Calculations on an O-on-C substitution (OC) in rhombohedral CN3Ti4 (space group R-3m) (1 out of 4) with SevenNet-0 (machine-learned potential) yield a substitution energy of -3.78 eV.
Calculations on monoclinic Cl2ScY (space group P2/m) with DFT (LDA) (remark: doubtful: it includes the strain energy of another functional's geometry) yield a formation energy of -1.68 eV/atom.
With DFT-PBE, we obtain for a neutral single vacancy (VSi) in Si (32-atom simulation cell, with respect to the elemental phases) a formation energy of 3.75 eV. When Si (Fd-3m) is measured, the vacancy formation energy is 3.6 eV (EPR).
With DFT-r2SCAN, we obtain for a neutral La-site vacancy (VLa) in rhombohedral CsLaS2 (space group R-3m) (biaxially strained by +2% in the (0001) plane (ordered-cell indices), supercell of 28 atoms, chemical potentials of the pure elements) (remark: doubtful: it includes the strain energy of another functional's geometry) a formation energy of 10.97 eV.
Calculations on a sheet of rhombohedral SSeW (space group R3m) (1 monolayer) with LAK yield a hole mass (harmonic mean over directions) of 0.445 m_e.
With DFT-PBEsol, we obtain for a Ga-on-Zn substitution (GaZn) in perovskite F3KZn (with 25% gallium) (remark: doubtful) a net spin moment of the cell of 0.406 μB and a largest spin moment on one atom of 0.141 μB.
With PW91, we obtain for the (11-20) face of trigonal CdGeN2 (space group P3m1) (slab thickness = 6.6 Å) an ionization potential of 5.07 eV.
With DFT-HSE06, we obtain for the (110) face of CsCl-type IRb (slab thickness = 15.4 Å) a theoretical band gap of 4.20 eV. In experiments on bulk IRb (rocksalt, Fm-3m), the band gap is 6.1 eV.
With MACE-MPA-0 (machine-learned potential), we obtain for orthorhombic C3GeSi3Sn (space group Pmm2) a shear modulus (Hill average) of 61.06 GPa, a Young's modulus (Hill average) of 159.4 GPa, a Poisson's ratio (Hill average) of 0.305, a Vickers hardness (empirical estimate) of 9.219 GPa, a longitudinal speed of sound in a polycrystal of 6.902 km/s and a transverse speed of sound in a polycrystal of 3.655 km/s.
With rVV10, we obtain for hexagonal Cr2P3W (space group P-6m2) a density of states within about 0.4 eV of the Fermi level of 0.544 states/eV per atom.
Calculations on Be6Te5S (space group Cm) with DFT-PBEsol yield a hole mass (harmonic mean over directions) of 0.307 m_e, a shear modulus (Hill average) of 43.68 GPa, a Young's modulus (Hill average) of 107.0 GPa, a highest zone-centre vibration of the computed cell of 532.4 cm⁻¹, an energy of mixing from BeS and BeTe in the F-43m structure of 37.04 meV/atom and a Poisson's ratio (Hill average) of 0.224.
With Tersoff (force field), we obtain for the (10-10) surface of wurtzite GaN (space group P63mc) (5.6 Å film) a surface energy of 1.88 J/m2.
Calculations on a neutral Ge-site vacancy (VGe) in trigonal GeMgN2 (space group P3m1) (biaxially strained by +2% in the (0001) plane (ordered-cell indices), supercell of 36 atoms) with DFT-PBE yield a net spin moment of the cell of 4 μB and a largest spin moment on one atom of 1.376 μB.
With PET-OMAD-S (machine-learned potential), we obtain for orthorhombic C3Ta2V (space group Immm) a volume of 10.3 Å³/atom.
With r²SCAN+D3(BJ), we obtain for a neutral Te-site vacancy (VTe) (site 5 of 6) in monoclinic InSb3Te6 (space group Cm) (periodic cell with 30 atoms) a mean outward shift of the defect site's first shell of neighbours of -0.056 Å and a largest shift of a host atom of 0.360 Å.
Calculations on the (010) surface of BaSrF2I2 (space group P21/m) (9.1 Å film) with DFT-PBEsol yield a surface energy of 0.30 J/m2.
With PBE+rVV10L, we obtain for the (100) surface of FeNiGeSi (space group P21) (4.5 Å film) (remark: doubtful: the gap is so narrow that the bands may be crossed or inverted) a theoretical smallest direct gap of 0.180 eV.
With DFT-PBE, we obtain for a neutral Ga-site vacancy (VGa) (site 1 of 2) in trigonal ordered Sc0.25Ga0.5Al0.25N (space group P3m1) (periodic cell with 32 atoms) (remark: doubtful) a net spin moment of the cell of 3.001 μB.
Calculations on the (10-10) face of trigonal Al5As6Ga (space group P31m) (slab thickness = 18.2 Å) with AM05 yield an electron affinity of 3.76 eV.
With DFT-PBEsol, we obtain for Sr5CdO6 (space group Pmmm) a lattice constant a of 3.582 Å, a lattice constant b of 5.085 Å, a lattice constant c of 10.68 Å, a density of 5.519 g/cm³, a mean distance to the nearest neighbour of 2.499 Å and a mean distance from Sr to its 6 nearest neighbours of 2.542 Å.
Calculations on the (110) face of cubic F6K2Si (space group Fm-3m) (slab thickness = 5.7 Å) with r²SCAN+D4 (remark: doubtful: it includes the strain energy of another functional's geometry) yield a surface energy of 0.27 J/m2.
With DFT-PBE, we obtain for tetragonal AsTa (space group I4_1md) a volume of 17.6 Å³/atom.
Calculations on the (100) face of tetragonal Ir2NiSi6 (space group I4/mmm) (slab thickness = 3.9 Å) with DFT-PBEsol yield a surface energy of 1.58 J/m2.
Calculations on Pb substituting for Na in NaLiPt4 (space group F-43m) (1 in 4) with optB86b-vdW yield a density of states within about 0.4 eV of the Fermi level of 0.382 states/eV per atom.